Computed values

| Formula | Symmetry | Functional | Formation enthalpy [eV atom⁻¹] |
|---|---|---|---|
| Ca4ReN5 | I4 | r2SCAN | -1.04 |
| CaHfBi2 | R3m | r2SCAN+rVV10 | -0.58 |
| Sr3Ca12Al | P4/mmm | r2SCAN | 0.00 |
| Y2Pt2Zn | Immm | r2SCAN | -1.12 |
| Sr2CaGa2 | R-3m | r2SCAN | -0.38 |
| Mg3InGa | P21/m | r2SCAN | -0.09 |
| Mg5Pd3Zn | P63/mcm | r2SCAN | -0.47 |
| C13H18N4O3 | C2/c | r2SCAN+rVV10 | -0.26 |
| Ca3Au8Ga3 | C2/m | r2SCAN | -0.62 |
| Mn2As3 | R-3c | r2SCAN | -0.21 |
| TlCdPuTe3 | Cmcm | r2SCAN+rVV10 | -0.85 |
| Rb3Ce3YS8 | R-3m | r2SCAN+rVV10 | -2.12 |
| La3Y2TaN6 | C2/m | r2SCAN | -1.62 |
| Cu3Sc2(SeO3)6 | P21/c | r2SCAN+U | -1.44 |
| Cs2LiRuH6 | P-3m1 | r2SCAN | -0.30 |
| Sr2SnS3 | Immm | r2SCAN+rVV10 | -1.78 |